DFT results

| crystal | space group | system | method | remark | result |
|---|---|---|---|---|---|
| Sc4Co | I4/m | - | GAM | - | electronic DOS in a window of about ±0.2 eV centered on the Fermi energy 1.292 states/eV per atom |
| CaHOF | Pmn2_1 | (100) surface, film 5.3 angstroms in thickness | DFT (r2SCAN) | - | E_vac − E_CBM 1.02 eV |
| Pd3Ag8 | C2/m | - | DFT (r2SCAN) | - | formation energy from the elements -0.07 eV/atom |
| scandium monogermanide | Pnma | (001) surface, film 10.8 angstroms in thickness | DFT (r2SCAN) | - | γ_surf 1.71 J/m² |
| TiWO3 | C2/m | (100) surface, film 20.8 angstroms in thickness | DFT (PBEsol) | - | WF 4.27 eV |
| In3GaAs2Sb2 | Pmm2 | - | DFT (PBEsol) | - | volume 29.9 Å3/atom |
| Ca3Pt4Si2 | C2/m | neutral V_Pt center (3-fold site), 27-atom supercell | DFT (r2SCAN) | - | electronic DOS in a window of about ±0.4 eV centered on the Fermi energy 0.454 states/eV per atom |
| MgTiAuAg | F-43m | Ni substituting for Ag, 1 in 8 | DFT (r2SCAN) | - | unit-cell parameter a 6.471 Å; average nearest-neighbor distance at the 8-coordinate dopant site 2.684 Å; relative change in volume per atom -1.221 % |
| In7As2Sb5 | P1 | S_As center (site 2 of 2), substitution level 1/4 | DFT (r2SCAN) | - | unit-cell parameter a 4.579 Å; unit-cell parameter b 10.14 Å; unit cell dimension c 11.14 Å; average nearest-neighbor distance at the 4-coordinate dopant site 2.697 Å; relative change in volume per atom 0.311 % |
| macedonite (PTO) | - | As_O center (1-fold site), substitution level 1/18 | DFT (r2SCAN) | - | energy of substitution 6.23 eV |
| In2GaTeSe2 | Cm | sheet, 1 layer | SG4 | doubtful | E_vac − E_CBM 3.98 eV |
| MgPbS2 | R-3m | Ga_Pb center, substitution level 1/16 | hybrid DFT (HSE06) | - | calculated largest energy gap near the Fermi level 1.171 eV; calculated energy of the lowest unoccupied state relative to the highest occupied state 0.000 eV |
| Pb7HgTe8 | Pmmm | Se_Te center (site 1 of 5), substitution level 1/16 | DFT (PBEsol) | - | calculated energy of the lowest unoccupied state relative to the highest occupied state 0.035 eV; calculated largest energy gap near the Fermi level 0.229 eV |
| Nb4Co6GaGe | P-6m2 | - | DFT (r2SCAN) | - | electronic DOS in a window of about ±0.4 eV centered on the Fermi energy 1.138 states/eV per atom |
| Zr3CuAl3Si2 | P-62m | (10-10) surface, film 11.6 angstroms in thickness | hybrid DFT (HSE06) | - | electronic DOS in a window of about ±0.2 eV centered on the Fermi energy 0.410 states/eV per atom |
| ordered Ta0.5Nb0.5W2 | P-3m1 | (11-20) surface, film 4.5 angstroms in thickness | DFT (r2SCAN) | - | WF 4.60 eV |
| Sc2In3Ga3N8 | P3m1 | - | hybrid DFT (HSE06) | - | unit-cell parameter a 3.397 Å; unit cell dimension c 21.82 Å |
| Sc2CuGe2 | C2/m | (010) surface, film 4.0 angstroms in thickness | vdW-DF3-opt1 | - | electronic DOS in a window of about ±0.2 eV centered on the Fermi energy 0.654 states/eV per atom |
| NiCu4Al2 | Cm | (010) surface, film 5.4 angstroms in thickness | DFT (PBEsol) | - | γ_surf 1.85 J/m² |
| Sr6HfO8 | Fm-3m | Br substituting for O (6-fold site), 12.5% Br | hybrid DFT (HSE06) | - | calculated largest energy gap near the Fermi level 2.142 eV; calculated energy of the lowest unoccupied state relative to the highest occupied state 0.534 eV; total magnetization of the cell 1 μ_B; maximum local spin moment 0.026 μ_B |
| Sr3MgP | Pm-3m | Se substituting for P, 1 in 8 | DFT (r2SCAN) | - | unit-cell parameter a 5.928 Å; average nearest-neighbor distance at the 6-coordinate dopant site 3.025 Å; relative change in volume per atom 0.405 % |
| Mg5AgSn4 | P4/mmm | (110) surface, film 4.7 angstroms in thickness | hybrid DFT (HSE06) | - | calculated VBM–CBM gap 0.00 eV |
| Ca3Pd4Sn2 | C2/m | (010) surface, film 4.5 angstroms in thickness | DFT (PBEsol) | - | calculated VBM–CBM gap 0.00 eV |
| LaAgSb2 | P4/nmm | (100) surface, film 6.6 angstroms in thickness | DFT (r2SCAN) | - | ⟨dNN⟩ 2.968 Å; geometric slab thickness excluding atomic radii 5.010 Å; minimum nearest-neighbour distance 2.738 Å |